First-principles data

Within rev-vdW-DF2, the band of the Si-H stretch of SiH bonded to three Si (2 modes per cell) at the reacting site before the step SiH3* → SiH* + H2(g) (at two bonded surface atoms (Ge-SiH3 and Ge-H)) on otherwise hydrogen-terminated Si(110) surface (cell area 1.3 nm²) is found to have an ω_harm (intensity-weighted mean) of 2078 cm^-1.

Within rev-vdW-DF2, the band of the twist of NH2 bonded to Hf and Si (mixed with the rock of NH2 bonded to Hf and Si; the lower in wavenumber of 2 such; one mode per cell) at the reacting site after the step N-HfCl3* + NH3 → N-HfCl2(NH2)* + HCl (earlier: HfCl4 binds at N-H and loses Cl as HCl) on β-Si3N4(0001) with 6.0 NH2/nm² and 6.0 NH/nm² (cell area 1.5 nm²) (remark: such values missed their lab check in r2SCAN+rVV10; the product may have lower forms) is found to have a harmonic vibrational wavenumber ν̃ of 926 cm^-1.

P on C's site next to interstitial N in 4H-SiC (space group P63mc) (4H polytype, charge 0, C1 symmetry, local vibrational mode: the highest of 2 found about its light atoms, an asymmetric C-N-Si stretch) was studied in HSE06 at r²SCAN's lattice, where its ω_harm equals 1347 cm^-1.

The N_i-Zr_Hf associate in monoclinic HfO2 (charge +3, C1 symmetry, local vibrational mode: the 2nd highest of 2) was studied in RPBE at r²SCAN's lattice (remark: its lab check passed, but had no case like this; the structure may be metastable in r2SCAN; may lie within the host's longitudinal optical band), where its ω_harm (96-site cell, 1 k-point) equals 833 cm^-1.

The band of the bend of GeH bonded to three Ge (the higher in wavenumber of 2 such; one mode per cell) at the reacting site after the step O-H* + Hf(NMe2)4 → O-Hf(NMe2)3* + HNMe2 on (2×1)-reconstructed Ge(100) surface with each dimer capped by one OH and one H and all OH on the same side of the row (cell area 1.3 nm²) was studied in rev-vdW-DF2 (remark: the product may have lower forms), where its harmonic vibrational wavenumber ν̃ equals 531 cm^-1.

Fe on Ga's site next to interstitial H in wurtzite GaN (space group P63mc) (charge +1, C3v symmetry, local vibrational mode: the 3rd highest of 3, mostly of atoms other than the defect's H, in a phonon gap) was studied in HSE06 at r²SCAN's lattice (remark: its lab check passed, but had no case like this), where its ω_harm equals 474 cm^-1.

Within r2SCAN, the Na_i-B_Si associate in α-quartz SiO2 (space group P3_221) (charge +1, C1 symmetry, local vibrational mode: the 2nd highest of 4) (remark: its lab check passed, but had no case like this; may lie within the host's longitudinal optical band) is found to have an ω_harm of 1296 cm^-1, a harmonic LVM frequency for ¹⁰B instead of ¹¹B at the defect B site of 1325 cm^-1 and a harmonic LVM frequency with one ¹⁶O located 1.36 Å from the defect B replaced by ¹⁸O of 1281 cm^-1.

Within ωB97X-D3(BJ), gaseous HOCl⁻ (doublet, in loosely held pieces, anion of: hypochlorous acid) is found to have a harmonic wavenumber of normal mode 1 of 4 in order of increasing frequency of 225 cm^-1, a harmonic wavenumber of normal mode 2 of 4 in order of increasing frequency of 583 cm^-1, a harmonic wavenumber of normal mode 3 of 4 in order of increasing frequency of 588 cm^-1 and a harmonic wavenumber of normal mode 4 of 4 in order of increasing frequency of 3118 cm^-1.

gaseous CuI2⁺ (triplet, cation of: copper diiodide) was studied in ωB97X-D3(BJ) (remark: a ground state's spin is unsure), where its harmonic wavenumber of normal mode 1 of 4 in order of increasing frequency equals 44 cm^-1, its harmonic wavenumber of normal mode 2 of 4 in order of increasing frequency equals 45 cm^-1, its harmonic wavenumber of normal mode 3 of 4 in order of increasing frequency equals 127 cm^-1 and its harmonic wavenumber of normal mode 4 of 4 in order of increasing frequency equals 260 cm^-1.

The point defect H_i in rhombohedral LaAlO3 (charge +1, C1 symmetry, local vibrational mode: the 2nd highest of 3, a bend or wag of H across its bond to O) was studied in r2SCAN, where its ω_harm equals 1153 cm^-1 and its harmonic wavenumber with deuterium substituted for the hydrogen atom of the defect equals 827 cm^-1.

Within rev-vdW-DF2, the band of the bend of OH bonded to two Ga (mixed with the bend of OH bonded to Ga; the 5th highest in wavenumber of 6 such; 5 modes per cell) on hydroxylated β-Ga2O3(010) (5.8 terminal OH/nm², 5.8 bridging OH/nm²) (cell area 1.4 nm²) (remark: such values missed their lab check in r2SCAN+rVV10) is found to have an ω_harm (intensity-weighted mean) of 868 cm^-1.

The band of the antisymmetric deformation of CH3 bonded to Si (6 modes per cell) at the reacting site after the step O-H* + SiMe3(NMe2) → O-SiMe3* + HNMe2 on hydroxylated MgO(111), with 13.1 bridging OH per nm² (cell area 0.9 nm²) was studied in rev-vdW-DF2 (remark: such values missed their lab check in r2SCAN+rVV10; the product may have lower forms), where its ω_harm (intensity-weighted mean) equals 1435 cm^-1.